Computed values

Task: estimate the r²SCAN+rVV10 result for a free-standing (011) film of 8 cation layers cut from antipolar orthorhombic (Pbca) ZrO2 (indexed on a 10.1 × 5.3 × 5.1 Å cell, with 3 H2O taken up on each face per 74 Å² cell) (remark: not checked against measurements; sensitive to the arrangement of H; the k-mesh can miss a band edge).
Answer: surface ionization potential on the side where the vacuum level lies higher 6.67 eV, ionization energy (IE) on the side with the lower vacuum energy 6.64 eV, electron affinity χ on the side with the higher vacuum level 2.37 eV, electron affinity of the surface with the lower vacuum level 2.34 eV and calculated Eg (counting any surface states) 4.30 eV

Q: What does HSE06 on r²SCAN+rVV10 geometries give for a free-standing (001) slab of polar orthorhombic (Pca21) HfO₂ with 8 cation layers (polar axis c, with 1 × (OH⁻ added on the positive face and H⁺ added on the negative face) per 26 Å² cell) (remark: this method missed its lab check; sensitive to the arrangement of H; the k-mesh can miss a band edge)?
A: The ionization energy from the bulk VBM at the positive polar surface is 7.76 eV and the ionisation energy from the bulk band edge (polarisation's negative face) is 7.35 eV.

Q: What does one-shot HSE06 on r²SCAN+rVV10 orbitals and geometries give for a free-standing (110) slab of tetragonal (P42/nmc) Hf₀.₅Zr₀.₅O₂ with 6 cation layers (indexed on a 3.6 × 3.6 × 5.2 Å cell, Hf and Zr in alternate planes, with 2 × (O replaced by 2 F) on each face per 26 Å² cell) (remark: not checked against measurements; it may have no barrier to the lower form; only metastable; the k-mesh can miss a band edge)?
A: The ionisation energy I (mean of top and bottom faces) is 8.79 eV, the Eea averaged over the two sides is 2.79 eV and the calculated Eg (counting any surface states) is 6.00 eV.